DFT results

Q: What does LAK ΔSCF on r²SCAN geometries give for the metal atom (of those within 4 Å) whose 1s level changes most at interstitial H (charge +1) in amorphous InGaZnO4 (a-InGaZnO4) (remark: not checked against measurements; a learned potential made the glass; without the cell's charged background, about 0.2 eV higher per unit of positive charge; some sites aren't minima in HSE06; some sites include a lasting rearrangement of the glass)?
A: The average Zn 2p chemical shift at 25 zinc sites from the mean zinc binding energy in the defect-free film is 0.12 eV, the Zn 2p BE shift vs. the defect-free film's Zn mean (lowest of 25 Zn sites) is -0.45 eV, the XPS binding-energy shift of Zn 2p from the zinc average in the defect-free film (highest value among 25 sites where the probed atom is Zn) is 0.70 eV, the mean Zn 2p core-level binding-energy shift over the 16 sites bonded to 4 O (relative to the Zn mean in the defect-free film) is 0.11 eV and the mean Zn 2p core-level binding-energy shift over the 8 sites bonded to 5 O (relative to the Zn mean in the defect-free film) is 0.07 eV.